GGA-PBEsol run on BaSb2O6 (P-31m), -1.2% biaxial strain in the (11-20) plane finished: low-frequency dielectric constant = 10
GGA-PBEsol run on monoclinic LuZr (Cm), uniaxial ε_[010] = -2.4%, ε⊥ = 0 finished: average nearest-neighbor distance = 3.144 Å, shortest bond length from Zr to its first coordination sphere = 3.119 Å, distance from Zr to its farthest first-shell neighbor = 3.355 Å